formula & system & functional & shortest bond from adsorbate O to surface Mo [Å] & C-H bond length within the adsorbate [Å] & C-O bond length within the adsorbate [Å] \\
\hline
CH$_{3}$O adsorbed on I-precovered Mo(110) with 6.2 I atoms per nm² & A = 1.12 nm² & rev-vdW-DF2 & 2.12 & 1.10 & 1.44 \\